At the hybrid DFT (HSE06) level, In3AlP3As (P3m1) shows a calculated band gap of 1.4 eV. According to DFT (PBEsol), Ge6Se5Te (C2/m) (at 8 GPa) has a calculated band gap of 0.0 eV. At the TM level, Zr2WSi2 (P4/mbm) (+2.4% biaxial strain in the (001) plane) shows a calculated band gap of 0.0 eV. At the hybrid DFT (HSE06) level, ordered Hg0.5Zn0.5S0.5Se0.5 (No. 160) shows a calculated band gap of 0.7 eV.